aqueous conversion of [Sb(NH2OH)(OH)3] (seesaw, singlet, ligand bound by 1 amine N, protonated at O on N) to [Sb(NH2O)(OH)2] (trigonal pyramidal, singlet, ligand bound by 1 O on N), balanced by liquid water; ligand, in any protonation state: hydroxylamine; LC-ωPBE-D3(BJ)/SMD//B3LYP-D4 with no outer waters (remark: not checked against measurements); standard Gibbs energy change at 25 °C -0.5 kJ/mol
wurtzite ZnO in P63mc, Rh on Zn's site, net spin 2 μB at charge +1 and 3 μB at charge 0; HSE06 hybrid DFT (remark: a lower electronic state was found; such values missed their lab check); E(q = +1, Req of q = 0) − E(q = +1, Req of q = +1) 1.24 eV
free-standing (110) slab of tetragonal (P42/nmc) ZrO₂ with 4 cation layers, indexed on a 3.6 × 3.6 × 5.2 Å cell, with 2 H2O taken up on each face per 26 Å² cell; one-shot HSE06 on r2SCAN+rVV10 orbitals and geometries (remark: not checked against measurements; sensitive to the arrangement of H; the k-mesh can miss a band edge); E_vac − E_VBM averaged over both surfaces 6.72 eV; mean of the top- and bottom-surface EAs 0.74 eV; computed band gap (counting any surface states) 5.98 eV
monoclinic HfO₂ in P2₁/c, monoclinic, baddeleyite structure, axes a < b < c, β = 100°, in biaxial tension in (010), equal strains in the plane, free along its normal; RPBE (remark: past the first instability in r2SCAN); mean in-plane Cauchy stress at a biaxial strain of 5% 10.3 GPa; mean in-plane Cauchy stress at a biaxial strain of 6% 10.1 GPa
Mo substituting for Si at the coincidence interface of tetragonal MoSi2(110) with Ru(0001), substituting on the most compressed Si site, one antisite atom per 1.24 nm², matched at 7:19 surface cells, rotated by 4.2°, Ru strained by 1.6% and 1.3%; r2SCAN meta-GGA (remark: not checked against measurements; an idealized interface, with no sites tried inside the Ru); solute binding energy relative to a substitutional site in bulk MoSi₂, negative if bound -2.25 eV
cubic AlRu in Pm3̄m, cubic, free-standing (100) nanofilm (thickness 0.45 nm), 3 atomic layers, both faces Al-terminated, 300 K, current along [011]; PBEsol + non-self-consistent spin-orbit coupling on rescaled r2SCAN geometries (remark: not checked against measurements; run without spin, though it may be magnetic); ballistic electrical conductance per unit width with a rigid -0.2 eV shift of the Fermi level 2.27 G₀/nm; ballistic electrical conductance per unit width with a rigid -0.1 eV shift of the Fermi level 2.69 G₀/nm; ballistic electrical conductance per unit width with a rigid +0.1 eV shift of the Fermi level 4.56 G₀/nm; ballistic electrical conductance per unit width with a rigid +0.2 eV shift of the Fermi level 4.70 G₀/nm
H abstraction from adsorbed SiHOC(CF₃)(CHC(CF₃)(O)), giving SiOC(CF₃)(CHC(CF₃)(O))* + H*, on Rh(111); RPBE//rev-vdW-DF2 (remark: not checked against measurements); reaction energy with each species adsorbed separately -0.16 eV
gaseous HF, name: hydrogen fluoride; CCSD(T)//ωB97X-D3(BJ) (remark: not checked against measurements); adiabatic ionisation potential (AIP) 15.97 eV